Task: estimate the LDA result for Ge-site Ga (Ga_Ge) in GeSi2O6 in C2 (1 in 4).
Answer: total magnetic moment per cell 1 μB and largest atomic spin magnetic moment 0.128 μB